r2SCAN meta-GGA predicts that marcasite-type ruthenium diphosphide in No. 58 has a total (electronic + ionic) dielectric constant of 28.5.